formula, case, theory, remark, ¹⁷O quadrupolar coupling constant C_Q [MHz], asymmetry parameter η of the electric field gradient tensor
non-crystalline InGaZnO₄ formed by cooling at 270 kelvin per picosecond, "O atom (neighbours Zn at 1.86 Å (which has 3 O), Ga at 1.92 Å (4 O), Zn at 2.14 Å (5 O), In at 2.27 Å (5 O); 3.47 Å from the defect) at an O vacancy (charge +2; the missing O was bonded to 1 In and 2 Zn; nearest metals Zn at 2.6 Å, Zn at 2.7 Å, In at 3.1 Å, Zn at 3.5 Å and Ga at 3.6 Å)", HSE06 on r²SCAN geometries, such values missed their lab check; a learned potential made the glass; includes a lasting rearrangement of the glass, 3.19, 0.40